Computed values

We ran r2SCAN+rVV10 on one F atom on free-standing graphene with a single C vacancy whose 3 rim atoms are replaced by N (in its deepest site) and found that its separation from the middle plane of the host sheet is 1.72 Å, its QTAIM charge of F is -0.60 e, its atomic magnetic moment of F, integrated over the PAW sphere is 0.00 Bohr magnetons, its nearest-neighbour F(guest)–C(sheet) separation is 1.47 Å, its maximum displacement magnitude u_max among sheet atoms is 0.58 Å and its net spin moment is 0.00 Bohr magnetons.
When one Br atom on free-standing graphene with a divacancy (at the transition state for permeation) is calculated with r2SCAN+rVV10 (remark: bonds of the sheet break open), the separation from the middle plane of the host sheet is 1.03 Å, the QTAIM charge of Br is 0.39 e, the atomic magnetic moment of Br, integrated over the PAW sphere is 0.05 Bohr magnetons, the nearest-neighbour Br(guest)–C(sheet) separation is 1.90 Å, the maximum displacement magnitude u_max among sheet atoms is 0.78 Å and the membrane deformation energy is 2.88 eV.
When one Re atom on suspended single-layer 1T-TiS2 with a closest-spaced pair of V_S, one per face (at its energetically most favourable site) is calculated with r2SCAN+rVV10 (remark: a lower state that displaces an atom of the sheet isn't counted), the magnitude of z relative to the sheet midplane is 0.70 Å, the QTAIM charge of Re is 0.30 e, the local magnetic moment on the Re atom from Hirshfeld partitioning is 0.02 Bohr magnetons, the net magnetic moment (spin) is 3 Bohr magnetons, the nearest-neighbor Re–Ti distance is 2.38 Å and the nearest-neighbor Re–S distance is 2.41 Å.
We ran r2SCAN+rVV10 on one C atom on free-standing graphene with a divacancy rebuilt as three pentagons and three heptagons (at the landing position) (remark: bonds of the sheet break open) and found that its separation from the middle plane of the host sheet is 0.71 Å, its QTAIM charge of C is 0.09 e, its atomic magnetic moment of C, integrated over the PAW sphere is 0.48 Bohr magnetons, its shortest distance from the guest C to the sheet's C is 1.34 Å and its maximum displacement magnitude u_max among sheet atoms is 0.80 Å.
We ran r2SCAN+rVV10 on one Ca atom on suspended single-layer 1T-HfS2 with a closest-spaced pair of V_S, one per face (relaxed adsorption geometry) (remark: this method missed its lab check) and found that its magnitude of z relative to the sheet midplane is 2.74 Å.
We ran r2SCAN+rVV10 on one Na adatom on free-standing monolayer 1H-MoS2 with two S vacancies, one per face at the closest possible separation, under 4% biaxial tensile strain (at the saddle point for penetration through the sheet) (remark: the highest hop lies on one face, not in the crossing) and found that its magnitude of z relative to the sheet midplane is 2.11 Å, its QTAIM charge of Na is 0.89 e, its nearest-neighbor Na–S distance is 2.91 Å, its nearest-neighbor Na–Mo distance is 3.41 Å and its deformation energy, E_def, of the 2D sheet is 2.74 eV.
We ran r2SCAN+rVV10 on Pb adatom on free-standing 1H-MoSe2 monolayer with a Mo monovacancy (relaxed adsorption geometry) (remark: this method missed its lab check) and found that its magnitude of z relative to the sheet midplane is 3.09 Å.
When Sc adatom on a free-standing 1H-WSe2 monolayer with two neighbouring V_Se2 column vacancies, top and bottom Se missing in each (at its energetically most favourable site) is calculated with r2SCAN+rVV10, the magnitude of z relative to the sheet midplane is 2.04 Å, the QTAIM charge of Sc is 1.54 e, the local magnetic moment on the Sc atom from Hirshfeld partitioning is 0.06 Bohr magnetons, the net magnetic moment (spin) is 1 Bohr magnetons, the nearest-neighbor Sc–Se distance is 2.58 Å and the nearest-neighbor Sc–W distance is 2.79 Å.
We ran r2SCAN+rVV10 on Y adatom on free-standing 1H-MoTe2 monolayer with a Mo monovacancy (at its energetically most favourable site) and found that its magnitude of z relative to the sheet midplane is 0.00 Å, its QTAIM charge of Y is 1.66 e, its local magnetic moment on the Y atom from Hirshfeld partitioning is 0.15 Bohr magnetons, its net magnetic moment (spin) is 3 Bohr magnetons and its nearest-neighbor Y–Te distance is 2.94 Å.
We ran r2SCAN+rVV10 on Mn adatom on a free-standing 1H-MoSe2 monolayer with two neighbouring V_Se2 column vacancies, top and bottom Se missing in each (at the saddle point for penetration through the sheet) (remark: the path didn't fully converge) and found that its magnitude of z relative to the sheet midplane is 1.42 Å, its QTAIM charge of Mn is 0.74 e, its local magnetic moment on the Mn atom from Hirshfeld partitioning is 3.91 Bohr magnetons, its net magnetic moment (spin) is 5 Bohr magnetons, its nearest-neighbor Mn–Se distance is 2.49 Å and its nearest-neighbor Mn–Mo distance is 2.51 Å.
We ran r2SCAN+rVV10 on one S atom on free-standing graphene with a four-atom hole (one C and its three neighbours) (at the transition state for permeation) (remark: bonds of the sheet break open) and found that its separation from the middle plane of the host sheet is 0.00 Å, its QTAIM charge of S is 0.56 e, its atomic magnetic moment of S, integrated over the PAW sphere is 0.00 Bohr magnetons, its nearest-neighbour S(guest)–C(sheet) separation is 1.66 Å, its maximum displacement magnitude u_max among sheet atoms is 0.45 Å and its membrane deformation energy is 1.84 eV.
We ran r2SCAN+rVV10 on single F atom on free-standing 1L h-BN with a single B vacancy rimmed by 3 substitutional O atoms (at the transition state for permeation) (remark: bonds of the sheet break open) and found that its separation from the middle plane of the host sheet is 1.46 Å, its QTAIM charge of F is -0.83 e, its atomic magnetic moment of F, integrated over the PAW sphere is 0.02 Bohr magnetons, its nearest-neighbour F(guest)–B(sheet) separation is 1.34 Å, its maximum displacement magnitude u_max among sheet atoms is 2.33 Å and its membrane deformation energy is 6.62 eV.
We ran r2SCAN+rVV10 on an isolated H atom on unsupported graphene containing an SW(55-77) defect (at the landing position) and found that its separation from the middle plane of the host sheet is 1.58 Å, its QTAIM charge of H is 0.07 e, its atomic magnetic moment of H, integrated over the PAW sphere is 0.02 Bohr magnetons, its nearest-neighbour H(guest)–C(sheet) separation is 1.11 Å and its maximum displacement magnitude u_max among sheet atoms is 0.71 Å.
We ran r2SCAN+rVV10 on one Se atom on free-standing monolayer 1H-WS2 with two S vacancies, one in each face and as close as they can be (at the transition state for permeation) (remark: bonds of the sheet break open) and found that its separation from the middle plane of the host sheet is 0.00 Å, its QTAIM charge of Se is -0.65 e, its atomic magnetic moment of Se, integrated over the PAW sphere is 0.06 Bohr magnetons, its nearest-neighbour Se(guest)–W(sheet) separation is 2.30 Å, its maximum displacement magnitude u_max among sheet atoms is 0.67 Å and its membrane deformation energy is 5.47 eV.
When Ta adatom on a free-standing 1H-MoSe2 monolayer with two neighbouring V_Se2 column vacancies, top and bottom Se missing in each (at the saddle point for penetration through the sheet) is calculated with r2SCAN+rVV10, the magnitude of z relative to the sheet midplane is 0.84 Å, the QTAIM charge of Ta is 1.05 e, the local magnetic moment on the Ta atom from Hirshfeld partitioning is 0.04 Bohr magnetons, the net magnetic moment (spin) is 1 Bohr magnetons, the nearest-neighbor Ta–Mo distance is 2.46 Å and the nearest-neighbor Ta–Se distance is 2.61 Å.
When lone Sr adatom on a suspended 1H-MoS2 sheet, one layer thick, with a 21.8° tilt boundary of pentagons and heptagons with Mo-Mo bonds (relaxed adsorption geometry) is calculated with r2SCAN+rVV10 (remark: this method missed its lab check), the magnitude of z relative to the sheet midplane is 2.98 Å.
We ran r2SCAN+rVV10 on one Si atom on free-standing pristine monolayer 1H-WS2 (at the transition state for passing through) (remark: bonds of the sheet break open) and found that its separation from the middle plane of the host sheet is 0.75 Å, its QTAIM charge of Si is 1.92 e, its atomic magnetic moment of Si, integrated over the PAW sphere is 0.00 Bohr magnetons, its nearest-neighbour Si(guest)–S(sheet) separation is 2.15 Å, its nearest-neighbour Si(guest)–W(sheet) separation is 2.30 Å and its maximum displacement magnitude u_max among sheet atoms is 0.54 Å.
We ran r2SCAN+rVV10 on one N atom on free-standing graphene with a six-carbon vacancy (one hexagon) functionalized with 6 H atoms, one per rim carbon (at the transition state for permeation) (remark: bonds of the sheet break open) and found that its separation from the middle plane of the host sheet is 0.00 Å, its QTAIM charge of N is -1.35 e, its atomic magnetic moment of N, integrated over the PAW sphere is 0.18 Bohr magnetons, its nearest-neighbour N(guest)–C(sheet) separation is 1.32 Å, its maximum displacement magnitude u_max among sheet atoms is 1.58 Å and its membrane deformation energy is 6.53 eV.
When a defect-free freestanding 1H-MoS2 monolayer with one Cl atom on it (at the landing position) is calculated with r2SCAN+rVV10, the separation from the middle plane of the host sheet is 3.91 Å, the QTAIM charge of Cl is -0.32 e, the atomic magnetic moment of Cl, integrated over the PAW sphere is 0.40 Bohr magnetons, the nearest-neighbour Cl(guest)–S(sheet) separation is 2.43 Å, the maximum displacement magnitude u_max among sheet atoms is 0.05 Å and the net spin moment is 1 Bohr magnetons.